Computed values

SiO2 layer on the (001) surface of silicon, O atom (bonded to 2 Si at 1.60 to 1.61 Å with an angle of 129°; 5.3 Å into the amorphous SiO2 from the interface) in a stack; HSE06 ΔSCF (remark: atoms' shifts narrowly missed their lab check; one small model of the interface); ΔBE(O 1s) vs. the amorphous SiO2 interior mean: -0.10 eV
beta-Si3N4 [P63/m], C on N's site next to O on N's site, charge 0, on the N site with 3 Si at 1.73 to 1.74 Å and the N site with 3 Si at 1.73 Å, atom: O with 3 Si at 1.75 to 1.86 Å, part of the defect; PBEsol ΔSCF on r2SCAN geometries (remark: such values missed their lab check); O 1s XPS chemical shift vs. O on the N site (q = +1): -0.81 eV